r²SCAN+SOC predicts that Zn substituting for Au (site 1 of 2) in YAu3 (Pmmn) (1 in 24) has a density of states N(E) averaged over approximately EF ± 0.4 eV of 0.349 states/eV per atom.